formula  space group  system  functional  result
CsMg2Cd2As3  Pmmm  -  PET-MAD-S 1.6 (machine-learned potential)  lowest optical phonon at the zone centre (negative if imaginary) 44.65 cm⁻¹
MgRuCo2C  P4/mmm, #123  -  DFT-PBEsol  lowest optical phonon at the zone centre (negative if imaginary) 127.9 cm⁻¹
TiRhPtCu  Pmmm, #47  -  HISS  lowest optical phonon at the zone centre (negative if imaginary) 141.8 cm⁻¹
La2CoLiC  P4/mmm, #123  -  DFT-HSE06  lowest optical phonon at the zone centre (negative if imaginary) 41.30 cm⁻¹
SrPb2Te3  P-3m1, #164  -  PET-OMAD-S (machine-learned potential)  lowest optical phonon at the zone centre (negative if imaginary) 46.38 cm⁻¹
Ta8Nb2VMo  I4/mmm, #139  -  SevenNet-0 (machine-learned potential)  lowest optical phonon at the zone centre (negative if imaginary) 49.29 cm⁻¹
MgTaNi2  P4/mmm  -  DFT-PBEsol  lowest optical phonon at the zone centre (negative if imaginary) 145.5 cm⁻¹
CuGeO3  R3c  -  SevenNet-l3i5 (machine-learned potential)  lowest optical phonon at the zone centre (negative if imaginary) 81.46 cm⁻¹
CaGeSeO6  P312  -  DFT-PBEsol  lowest optical phonon at the zone centre (negative if imaginary) 184.0 cm⁻¹; mean electronic relative permittivity 3.690; long-wavelength refractive index (mean over directions) 1.921; birefringence (extraordinary less ordinary index) -0.199
YSc2GaC  P4/mmm, #123  -  MACE-MPA-0 (machine-learned potential)  lowest optical phonon at the zone centre (negative if imaginary) 113.8 cm⁻¹
In3Ga4AlN8  Pm  -  PET-OMAD-S (machine-learned potential)  lowest optical phonon at the zone centre (negative if imaginary) 69.32 cm⁻¹
BaAu4Bi4  I4/m, #87  -  DFT-PBEsol  lowest optical phonon at the zone centre (negative if imaginary) 29.01 cm⁻¹
Mg2Sc2Li  I4/mmm, #139  -  DFT-PBEsol  lowest optical phonon at the zone centre (negative if imaginary) 124.2 cm⁻¹
Hf3Sn  Pm-3n, #223  -  PET-MAD-S 1.6 (machine-learned potential)  lowest optical phonon at the zone centre (negative if imaginary) 57.88 cm⁻¹
Cs2UO4  I4/mmm  -  DFT-PBEsol  lowest optical phonon at the zone centre (negative if imaginary) 64.52 cm⁻¹; mean electronic relative permittivity 4.144; long-wavelength refractive index (mean over directions) 2.036; birefringence (extraordinary less ordinary index) -0.225
TaWB  P4/mbm  -  HISS  lowest optical phonon at the zone centre (negative if imaginary) 107.7 cm⁻¹
LuIrAl  P-62m, #189  -3.6% biaxial strain in the (0001) plane  DFT-PBEsol  lowest optical phonon at the zone centre (negative if imaginary) 79.36 cm⁻¹
Zn2V2Se3S3  Pm  -  MACE-MPA-0 (machine-learned potential)  lowest optical phonon at the zone centre (negative if imaginary) 48.03 cm⁻¹
NiPbH6  R-3m, #166  -  DFT-PBEsol  lowest optical phonon at the zone centre (negative if imaginary) -37.78 cm⁻¹; mean electronic relative permittivity 10.22; long-wavelength refractive index (mean over directions) 3.197; birefringence (extraordinary less ordinary index) 0.031
C8H6IN  P-1, #2  -  PET-OMAD-S+D3(BJ) (machine-learned potential)  lowest optical phonon at the zone centre (negative if imaginary) 26.53 cm⁻¹
PbCa3O4  Pm-3m, #221  -  SevenNet-l3i5 (machine-learned potential)  lowest optical phonon at the zone centre (negative if imaginary) -108.5 cm⁻¹
Sr2NiI  P21/m, #11  -  PET-OMat-S (machine-learned potential)  lowest optical phonon at the zone centre (negative if imaginary) 35.71 cm⁻¹
Co3C  R-3c  -  PET-OMat-S (machine-learned potential)  lowest optical phonon at the zone centre (negative if imaginary) 119.6 cm⁻¹
Sc3Pd2In4  P-6, #174  -  PET-OMAD-S (machine-learned potential)  lowest optical phonon at the zone centre (negative if imaginary) 71.98 cm⁻¹
KLu2NbO6  P21/c, #14  -  DFT-PBEsol  lowest optical phonon at the zone centre (negative if imaginary) -51.90 cm⁻¹; mean electronic relative permittivity 4.470; long-wavelength refractive index (mean over directions) 2.114
Zr3TiO  Pm-3m  -  N12  lowest optical phonon at the zone centre (negative if imaginary) 190.7 cm⁻¹
PbBrCl (lead chlorobromide)  Cmmm, #65  on the lattice of CaBrCl  DFT-r2SCAN  lowest optical phonon at the zone centre (negative if imaginary) -62.89 cm⁻¹
Cd5SeTe4  I-4m2, #119  -  MACE-MPA-0 (machine-learned potential)  lowest optical phonon at the zone centre (negative if imaginary) 28.43 cm⁻¹
AlCoAg14  Cmmm, #65  -  PET-OMat-S (machine-learned potential)  lowest optical phonon at the zone centre (negative if imaginary) 52.06 cm⁻¹
Zr5Au3  P4/mmm, #123  -  DFT-r2SCAN  lowest optical phonon at the zone centre (negative if imaginary) 45.00 cm⁻¹
MgZr2Pt4Zn  R-3m  -  DFT-PBEsol  lowest optical phonon at the zone centre (negative if imaginary) -29.47 cm⁻¹
V2Au2Al3Ga  Fmmm  -  PET-MAD-S 1.6 (machine-learned potential)  lowest optical phonon at the zone centre (negative if imaginary) 70.71 cm⁻¹